monoclinic Ca-Y-Pt compound Ca2Y3Pt2 (#12) was studied in DFT-r2SCAN, where its V_zz at the Pt nucleus equals -19.7 ×10²¹ V/m² and its asymmetry parameter of the electric field gradient at Pt equals 0.07.

Within r²SCAN+SOC, orthorhombic scandium cobalt phosphide ScCo5P2 (#71) is found to have a MAE per unit volume of 0.19 MJ/m³ and a MAE of 0.022 meV per magnetic atom.

Within r²SCAN+rVV10, hexagonal zirconium chloride ZrCl3 (#193) (remark: in its own antiferromagnetic order) is found to have a net magnetic moment μ of 0.0 Bohr magnetons per atom.

Within DFT-r2SCAN, orthorhombic La-Pd-Au compound LaPd4Au (#65) is found to have an abs(C_Q) for Au of 362 MHz and a highest NQR transition frequency for Au of 200 MHz.

KAuSe (Cmcm) was studied in r²SCAN+rVV10, where its abs(C_Q) for Au equals 629 MHz and its highest NQR transition frequency for Au equals 315 MHz.

rhombohedral Cr-Ir-Pd compound CrIr2Pd (#166) was studied in DFT-r2SCAN, where its V_zz at the Ir nucleus equals 4.62 ×10²¹ V/m² and its asymmetry parameter of the electric field gradient at Ir equals 0.55.

monoclinic sodium rhodium oxide Na2RhO3 (#12) was studied in DFT-HSE06, where its theoretical band gap equals 1.0 eV.

monoclinic BaAgAuSnSe4 (#5) was studied in r²SCAN+rVV10, where its rms vibrational amplitude of silver along a single axis at T = 298 K equals 0.179 angstrom, its rms vibrational amplitude of barium along a single axis at T = 298 K equals 0.138 angstrom, its rms vibrational amplitude of gold along a single axis at T = 298 K equals 0.150 angstrom, its rms vibrational amplitude of tin along a single axis at T = 298 K equals 0.118 angstrom and its rms vibrational amplitude of selenium along a single axis at T = 298 K equals 0.131 angstrom.

Within r²SCAN+SOC, tetragonal strontium chromium ruthenium phosphide SrCrRuP2 (#119) is found to have a Cr orbital moment for magnetization along the c axis of 0.017 μ_B and a m_orb(Cr) for M ∥ a of 0.007 μ_B.

A Se antisite on the O site in monoclinic Sr2Bi2O2Se3 (#12) was studied in r²SCAN with HSE06 band edges (remark: further charges may be stable), where its (0/2-) thermodynamic transition level below the conduction band edge equals 0.18 eV.

monoclinic rubidium uranium fluoride Rb3UF7 (#8) was studied in r²SCAN+U, where its Rb rms displacement from equilibrium along a, ⟨u_a²⟩^(1/2), at 298 K equals 0.144 angstrom, its RMS atomic displacement (Rb, b axis, 298 K) equals 0.157 angstrom, its Rb c-axis RMS displacement at 298 K equals 0.160 angstrom, its U rms displacement from equilibrium along a, ⟨u_a²⟩^(1/2), at 298 K equals 0.113 angstrom, its RMS atomic displacement (U, b axis, 298 K) equals 0.127 angstrom and its U c-axis RMS displacement at 298 K equals 0.122 angstrom.

Within DFT-r2SCAN, orthorhombic V-Rh-Ir compound VRhIr (#63) is found to have an asymmetry parameter of the electric field gradient at Rh of 0.81.